Computed values

Formula  Symmetry  System  Theory  Remark  Result
Y3Ru2Pb  P4/mmm  -  HSE12s+SOC  -  computed bandgap energy 0.00 eV
Ca2ZrS2Se2  I4/mmm  -  DFT-HSE06  -  computed bandgap energy 0.59 eV
CaCoS2O8  C2/m  -1% uniaxial strain along [100]  DFT-PBEsol  -  net magnetization 0.25 Bohr magnetons per atom
Ni2RuAl4  R3m  -  DFT-r2SCAN  -  electronic DOS in a window of about ±0.2 eV centered on the Fermi energy 0.649 states/eV per atom
Ir3AgCu2  P3m1  +1% equibiaxial strain in (10-10)  DFT (LDA)  -  electronic DOS in a window of about ±0.2 eV centered on the Fermi energy 0.840 states/eV per atom
Sr2ZnO2I2  C2/m  -  DFT-PBEsol  -  G_VRH 17.18 GPa; polycrystalline Young's modulus (Hill) 44.55 GPa; Hill-averaged Poisson ratio 0.296; polycrystalline longitudinal elastic wave velocity vl 3.380 km/s; speed of sound (shear waves, polycrystal) 1.818 km/s
IrCuN4  Cmmm  -  DFT-r2SCAN  -  formation energy 1.42 eV per atom
Cu2NiSn  R3m  at 10 GPa  DFT-HSE06  -  computed bandgap energy 0.00 eV
FePt4Ni2Pd  Pm  -  DFT-r2SCAN  -  formation energy -0.16 eV per atom
V2Mn3Au  P63/mmc  -  AM05  -  electronic DOS in a window of about ±0.4 eV centered on the Fermi energy 1.155 states/eV per atom
Zr2MnZn  P4/mmm  -  r2SCAN+rVV10  -  electronic DOS in a window of about ±0.2 eV centered on the Fermi energy 0.766 states/eV per atom; average band velocity magnitude at EF 3.299 10⁵ m/s
Lu6TaO12  R-3  -3% equibiaxial strain in (0001)  DFT-r2SCAN  -  unit-cell parameter a 9.340 Å; lattice constant c 9.322 Å; theoretical density 10.06 g/cm3; average nearest-neighbour interatomic distance 2.067 Å; shortest bond length from Lu to its first coordination sphere 2.116 Å; distance from Lu to its farthest first-shell neighbor 2.478 Å
Ta2MoSi2C5  P3m1  P3m1 order with 0% unlike pairs  DFT-r2SCAN  -  average volume per atom 12.3 Å³ per atom
CTe2  P42/mnm  at a pressure of 1.5 GPa  optB88-vdW  -  computed bandgap energy 0.19 eV
NbTaCo3Ir  R3m  -  DFT-HSE06  -  net magnetization 1.08 Bohr magnetons per atom
PtAu15  P-6m2  -  DFT-PBEsol  -  average volume per atom 16.9 Å³ per atom
SrAuAs  P-6m2  at a pressure of 1 GPa  DFT-PBEsol  -  electronic DOS in a window of about ±0.2 eV centered on the Fermi energy 0.159 states/eV per atom
Pt3CoCu6Al2  Cm  -  r2SCAN+rVV10  -  net magnetization 0.16 Bohr magnetons per atom
Y3PdNiCuAl3  P-6  -  AM05  -  computed bandgap energy 0.00 eV
Ag3AuHg2O8  P-1  -  DFT-r2SCAN  -  me* 2.88 mₑ
Ti4ZnRh  P4/nmm  uniaxially strained by +1.5% along [110]  vdW-DF3-opt2  -  electronic DOS in a window of about ±0.4 eV centered on the Fermi energy 0.776 states/eV per atom
Al5P2AsSb2  Imm2  at 3 GPa  MACE-MPA-0+D3(BJ) (machine-learned potential)  -  average volume per atom 22.9 Å³ per atom
Re3S4Se2  P3m1  -  rSCAN  doubtful: it includes the strain energy of another functional's geometry  formation energy -0.29 eV per atom
Ni3Pt4Cu  P4/mmm  uniaxially strained by +3% along [001]  DFT (LDA)  -  electronic DOS in a window of about ±0.2 eV centered on the Fermi energy 1.508 states/eV per atom; DOS spin polarization near EF -32.22 %; max. atomic spin moment ms 0.599 μ_B; magnetocrystalline anisotropy per atom (positive favours an easy axis over an easy plane) 0.220 meV/atom; K_MCA (> 0 for an easy axis) 2.776 MJ/m³; μ_orb of the most magnetic element 0.001 μ_B
Sr2TeSeV4O16  C2/m  +1.5% strain along [100], no Poisson relaxation  DFT-PBEsol  doubtful  directional harmonic mean hole mass ⟨1/mh*⟩⁻¹ 3.224 mₑ
Ag4Mg5Al  P4/mmm  -  MACE-MPA-0 (machine-learned potential)  -  formation energy -0.19 eV per atom
Cd2Sn2SiO8  C2/m  at a pressure of 7.5 GPa  DFT-r2SCAN  -  distance from Sn to its farthest first-shell neighbor 2.259 Å; relative volume change -6.677 %
hafnon (HfSiO4)  -  uniaxially strained by -0.5% along [001]  DFT-PBEsol  doubtful  me* 3.01 mₑ
La2NiPtO6  P21/c  FM  DFT-PBEsol  -  formation energy -2.19 eV per atom
MgHg4S5  P63mc  -  DFT-r2SCAN  doubtful: the gap is so narrow that the bands may be inverted  directional harmonic mean hole mass ⟨1/mh*⟩⁻¹ 0.222 mₑ
RbAuS2  Cmcm  -  DFT-r2SCAN  -  formation energy -0.69 eV per atom
Fe7Si  I4/mmm  -  PET-OMat-S (machine-learned potential)  -  single-crystal elastic constant C44 125.1 GPa; Hill-averaged Poisson ratio 0.274; polycrystalline longitudinal elastic wave velocity vl 5.863 km/s; speed of sound (shear waves, polycrystal) 3.271 km/s; Debye temperature from elastic constants 484.2 K